Simulation summary

r²SCAN run on V5C4N (R-3m, #166) finished: formation energy = -0.70 eV per atom
r²SCAN run on alpha-USrO4 finished: mean atomic volume = 13.7 A^3/atom
r²SCAN run on CuAlSTe (I212121, #24) (remark: doubtful: it includes the strain energy of another functional's geometry) finished: formation energy = -0.63 eV per atom
MACE-MPA-0 (machine-learned potential) run on Co7Ga (I4/mmm, #139) finished: compression modulus = 182 GPa